AlZr2 (I4/mcm), in the Zr2Si lattice
functional: r2SCAN
ρab (phonon-limited, 300 K): 44.91 micro-ohm cm
e-ph resistivity at room temperature (I ∥ c): 28.71 micro-ohm cm
e-ph coupling constant: 0.514
electronic mean free path at room temperature: 3.493 nm
experiment: unstrained AlZr2 (phase not stated): resistivity 80 μΩ cm (293 K)

Al5Ni4Ti (P4/mmm), in the CoNi4Al5 lattice
functional: r2SCAN
ρab (phonon-limited, 300 K): 8.746 micro-ohm cm
e-ph resistivity at room temperature (I ∥ c): 19.45 micro-ohm cm
e-ph coupling constant: 0.240
electronic mean free path at room temperature: 12.72 nm

Mo5ZrGe2 (P-4m2)
functional: r2SCAN
ρab (phonon-limited, 300 K): 26.87 micro-ohm cm
e-ph resistivity at room temperature (I ∥ c): 38.73 micro-ohm cm
e-ph coupling constant: 0.511
electronic mean free path at room temperature: 4.681 nm

CuIr3Sr2 (R-3m)
functional: r2SCAN
remark: doubtful
ρab (phonon-limited, 300 K): 107.6 micro-ohm cm
e-ph resistivity at room temperature (I ∥ c): 456.9 micro-ohm cm
e-ph coupling constant: 1.494
electronic mean free path at room temperature: 1.404 nm

Zn3Ni2Y (P6/mmm)
functional: r2SCAN
ρab (phonon-limited, 300 K): 18.00 micro-ohm cm
e-ph resistivity at room temperature (I ∥ c): 8.122 micro-ohm cm
e-ph coupling constant: 0.375
electronic mean free path at room temperature: 7.779 nm

LiMoTa2 (P4/mmm), in the Ta2MoZn lattice
functional: PBEsol
ρab (phonon-limited, 300 K): 22.36 micro-ohm cm
e-ph resistivity at room temperature (I ∥ c): 27.95 micro-ohm cm
e-ph coupling constant: 0.719
electronic mean free path at room temperature: 4.405 nm

RhPt2Al4 (R-3m)
functional: r2SCAN
ρab (phonon-limited, 300 K): 3.709 micro-ohm cm
e-ph resistivity at room temperature (I ∥ c): 8.229 micro-ohm cm
e-ph coupling constant: 0.103
electronic mean free path at room temperature: 51.64 nm

Zr2CN (I41/amd), on the lattice of Ti2CN
functional: r2SCAN
ρab (phonon-limited, 300 K): 5.520 micro-ohm cm
e-ph resistivity at room temperature (I ∥ c): 8.536 micro-ohm cm
e-ph coupling constant: 0.354
electronic mean free path at room temperature: 17.97 nm